First-principles data

## anatase TiO2 (space group I4_1/amd, No. 141), Y_{Ti}–N_{O} center, in its lowest form at each charge
HSE06 results
remark: an unsure charge correction; the supercell may bias an open shell's anisotropy; not checked against measurements
change in defect formation energy at +1.5% volumetric strain under hydrostatic deformation, charge state +1, Fermi level at the VBM: -406 meV
change in defect formation energy at +2% biaxial strain in the (001) plane for charge state +1, with the Fermi level at the VBM: -323 meV
change in defect formation energy at +1% strain under uniaxial stress along [100] for charge state +1, most favorable orientation, Fermi level at the VBM: -85 meV

## 4H-SiC (space group P6_3mc, No. 186), N_{C}–As_{Si} center, in its lowest form at each charge
HSE06 results
remark: not checked against measurements
change in defect formation energy at +1.5% volumetric strain under hydrostatic deformation, charge state +1, Fermi level at the VBM: -63 meV
change in defect formation energy at +2% biaxial strain in the (001) plane for charge state +1, with the Fermi level at the VBM: -163 meV
change in defect formation energy at -1% strain under uniaxial stress along [100] for charge state +1, most favorable orientation, Fermi level at the VBM: 47 meV
change in defect formation energy at +1% strain under uniaxial stress along [100] for charge state +1, most favorable orientation, Fermi level at the VBM: -51 meV